Computed values

A Zn atom (bonded to 4 O; 3.87 Å from the defect) at an O vacancy (charge 0; the missing O was bonded to 1 Ga and 3 Zn; nearest metals Zn at 1.4 Å, Zn at 1.8 Å, Zn at 1.9 Å, Ga at 3.0 Å and Zn at 3.4 Å) in gallium zinc oxide (amorphous, 1 Ga per 5 Zn) was studied in DFT-r2SCAN (remark: such values missed their lab check; a learned potential made the glass; includes a lasting rearrangement of the glass), where its C_Q (e²qQ/h) of ⁶⁷Zn equals -18.7 MHz and its EFG asymmetry parameter η equals 0.75.